Simulation summary

Compound & Space group & System & Method & Remark & Result \\
\hline
a-InGaZnO4 (low density, 5.53 g/cc) & - & O atom (bonded to 1 In, 1 Ga and 1 Zn; to 1 In, 1 Ga and 2 Zn without the defect; 2.23 Å from the defect) at an O vacancy (charge 0; the missing O was bonded to 1 In, 2 Ga and 1 Zn; nearest metals Ga at 1.7 Å, Zn at 1.8 Å, In at 2.4 Å, Ga at 2.5 Å and Ga at 3.4 Å) & HSE06 on r2SCAN geometries & such values missed their lab check; a learned potential made the glass & ¹⁷O quadrupole coupling constant (C_Q) 5.24 MHz \\
wurtzite CdSe & P63mc & interstitial O & HSE06 hybrid DFT & a lower state may be missing; this method missed its lab check on levels & zero-phonon line energy E_ZPL for capture of an electron by the defect with charge +1 1.32 eV; reorganisation energy λ for electron capture by a centre of charge +1 0.59 eV; mean phonon energy ħω for electron capture at q = +1 47 meV; classical ΔEb for nonradiative electron capture at charge +1 0.23 eV; free-to-bound emission peak (radiative electron capture, initial q = +1) 0.73 eV; FWHM at 300 K of the luminescence from electron capture by a centre of charge +1 0.46 eV \\